{"formula": "chalcopyrite cadmium silicon phosphide", "xc": "vdW-DF2", "speed of sound for longitudinal waves [km/s]": 5.52, "shear-wave speed [km/s]": 3.18, "θD [K]": 365, "experiment": "Debye temperature 282 K (chalcopyrite)"}